Calculated properties

| Crystal | Symmetry | System | Method | Remark | Result |
|---|---|---|---|---|---|
| clean (0001) surface of cobalt | - | F atom (in F5Mo; bonded to Mo, and to Co of the surface; F-Mo 2.04 Å, F-surface Co 2.02 Å; one of 2 alike) of reacted MoF6 (split into F5Mo (on Co) and F (on Co)), surface coverage 1.19 nm⁻² | r²SCAN on r²SCAN+rVV10 geometries | other products may be lower | net Bader charge of the fluorine atom in the ground state -0.68 e; F Bader charge (core-hole state, incl. hole charge) -0.03 e; Bader electrons gained by the adsorbate upon core-hole creation (overestimates the charge transfer) 0.64 |
| gas-phase dissociation SiH(NsBu2)⁻ → SiH⁻ + NsBu2 | - | - | ωB97M-V//ωB97X-D3(BJ) | not checked against measurements; more diffuse functions might bind the anion more | dissociation energy at 0 K 2.94 eV |
| perovskite SrTiO3 | - | (001) film clamped to the lattice of SrIrO3, space group Ima2 | HSE06 on r²SCAN+rVV10 geometries | not checked against measurements | calculated VBM–CBM gap 3.6 eV |
| GaPd₂La | Pnma, #62 | structure relaxed with r2SCAN, axes chosen so that a > b > c | r2SCAN | - | mean Fermi velocity vF 3.79 ×10⁵ m/s |
| an isolated pair of neutral S and Fe atoms | - | lowest electronic state found, relative to the separate atoms | scalar-relativistic Hartree-Fock | not checked against measurements | E_int at R = 1.1 Å 41.28 eV; E_int at R = 1.2 Å 27.42 eV; E_int at R = 1.3 Å 17.93 eV; E_int at R = 1.4 Å 11.34 eV; E_int at R = 1.5 Å 6.874 eV; E_int at R = 1.6 Å 3.871 eV |
| amorphous In-Ga-Zn oxide (In:Ga:Zn = 5:1:6) | - | Ga atom (bonded to 4 O; 3.91 Å from the defect) at an O vacancy holding two H (charge 0; as two H on metals; the missing O was bonded to 1 In and 3 Zn; nearest metals Zn at 1.9 Å, Zn at 1.9 Å, In at 2.1 Å, Zn at 2.2 Å and In at 3.6 Å) | r2SCAN | such values missed their lab check; a learned potential made the glass | quadrupole interaction constant C_Q of the ⁷¹Ga nucleus -20.3 MHz; electric field gradient asymmetry parameter 0.07 |
| surface reaction Ru(acac)2(ads) + H(ads) → Ru(acac)(ads) + Hacac(ads) on Ru(0001) | - | Hacac: acetylacetone (enol), acac: acetylacetonate | rev-vdW-DF2 | this method missed its lab check; the saddle is only one stage's, and another may be higher; DFT didn't follow the whole path | activation energy relative to the separately adsorbed reactants 1.95 eV |
| hydroxylated α-Al₂O₃(0001) with 15.3 bridging OH/nm² | - | reaction O-SiMe2(NMe2)* + H2O → O-SiMe2(OH)* + HNMe2 (co-reactant's ligand exchange; following O-H* + SiMe2(NMe2)2 → O-SiMe2(NMe2)* + HNMe2; the grafted Si is bonded to one O of the surface), surface cell area 1.37 nm² | HSE06-D3(BJ)//r²SCAN+rVV10 | r2SCAN+rVV10 missed its lab check on barriers | forward reaction barrier from the adsorbed state 1.78 eV; apparent barrier referenced to separated reactants 1.15 eV; reverse barrier from the adsorbed products 2.04 eV |
| pristine m-HfO₂(001) | - | ordered monolayer of the carboxylic acid C19H38O2 (R-COOH → RCOO* + H*, R = octadecyl, H* on a surface anion), 3.79 molecules/nm², 1 per cell | rev-vdW-DF2 | this kind of calculation missed its lab check; such tilts were far too large; includes a rearrangement of the surface | tail-group tilt (from surface normal) 49 deg |
| Rh | Fm-3m | in biaxial tension in (100), equal strains in the plane, free along its normal | RPBE | - | mean in-plane Cauchy stress at a biaxial strain of 0.8% 3.15 GPa; mean in-plane Cauchy stress at a biaxial strain of 2% 7.35 GPa; mean in-plane Cauchy stress at a biaxial strain of 4% 13.0 GPa; mean in-plane Cauchy stress at a biaxial strain of 6% 17.1 GPa |
| gallium zinc oxide (amorphous, 1 Ga per 2 Zn) | - | Ga atom (bonded to 5 O at 1.84 to 2.01 Å), no defects, quench #1 | LAK on r²SCAN geometries | such values missed their lab check; a learned potential made the glass | quadrupole interaction constant C_Q of the ⁷¹Ga nucleus 10.5 MHz |
| MoO(NH₂)Cl₂_ads + H_ads → MoO(NH₂)Cl_ads + HCl_ads on Mo₂N(001) (β phase, Mo/N-terminated) | - | - | harmonic transition-state theory on RPBE//rev-vdW-DF2 | the program warned about an electronic state; only an estimate, as no saddle converged | lg(kf/s⁻¹) at 200 °C, site-normalised, unit coverages -12.8; lg(kf/s⁻¹) at 300 °C, site-normalised, unit coverages -7.9; lg(kf/s⁻¹) at 400 °C, site-normalised, unit coverages -4.6; common logarithm of the rate constant of the back reaction in s⁻¹ per site, at 300 °C and unit coverages 8.8 |
| amorphous HfO₂/monolayer WS₂ stack | - | O atom (bonded to 2 Hf at 1.97 to 1.98 Å with an angle of 133°; 2.2 Å into the amorphous HfO2 from the interface) in a stack | PBEsol ΔSCF on HSE06+D3(BJ) geometries | atoms' shifts narrowly missed their lab check; one small model of the interface | oxygen 1s binding energy minus its average over the interior of the amorphous HfO₂ layer -0.84 eV; O 1s XPS shift (initial-state part, referenced to the average peak position inside the amorphous HfO₂ film) -0.69 eV; screening contribution to the O 1s binding energy shift relative to the average in the amorphous HfO₂ interior -0.15 eV |
| gaseous guan | - | name: the neutral radical of the N,N'-diisopropyl-2-dimethylamidoguanidinato ligand | ωB97M-V without VV10//ωB97X-D3(BJ) | not checked against measurements | mean static electronic polarizability volume α′ 21.8 Å³ |
| low-density amorphous InGaZnO₄ (4.75 g/cm³) | - | O atom (neighbours Ga at 1.86 Å (which has 4 O), Zn at 1.96 Å (4 O), In at 2.10 Å (4 O); 3.12 Å from the defect) at an O vacancy (charge +1; the missing O was bonded to 2 In and 1 Ga; nearest metals Ga at 1.9 Å, In at 2.0 Å, In at 2.5 Å, Ga at 3.3 Å and In at 3.7 Å) | LAK on r²SCAN geometries | not checked against measurements; a learned potential made the glass; this form is never the stable one in HSE06 | ¹⁷O Fermi contact term -47.4 MHz; principal ¹⁷O hyperfine coupling constant of smallest magnitude -37.0 MHz; oxygen-17 principal hyperfine parameter A of intermediate magnitude -37.6 MHz; oxygen-17 principal hyperfine parameter A of largest magnitude -67.7 MHz |
| α-cristobalite SiO₂(101) surface with 4.9 single silanol groups per nm² | - | band of the Zr-Cl stretch of Cl bonded to Zr (mixed with the skeletal bend at Hf bonded to five O; one mode per cell) at the reacting site after the step Hf-O-H* + ZrCl4 → Hf-O-ZrCl3* + HCl (earlier: HfCl4 binds at O-H and loses Cl as HCl, then H2O replaces the grafted group's Cl with OH, releasing HCl (three times)), 1.6 nm² supercell | r²SCAN+rVV10 | the product may have lower forms | mean bond length ⟨r⟩ of the stretching bonds 2.428 Å; longitudinal Cartesian force constant between the bonded atoms 9.1 eV/Å² |